Crystal & Symmetry & System & lab value & Method & Result \\
\hline
rocksalt silver fluoride & Fm-3m, No. 225 & - & smallest direct gap = 4.63 eV (single crystal, direct transition at zone centre), density = 7.076 g/cm³ (rock salt (B1)) & HSE06 & computed lowest direct bandgap 3.07 eV; ρ 6.74 g/cc; energy relative to the most stable decomposition products -49 meV per atom \\
hexagonal Mg2Ga (0001) surface & P-62c, No. 190 & - & - & r2SCAN & surface energy γ 0.79 J/m2 \\
LaMgNi4 & F-43m & (210) surface, no spin & - & r2SCAN+rVV10 & surface energy γ 1.79 J/m2 \\
monoclinic VReOF5·4H2O & P2_1, No. 4 & - & - & r2SCAN+U+rVV10 & shear modulus 28 GPa; E-modulus 66 GPa \\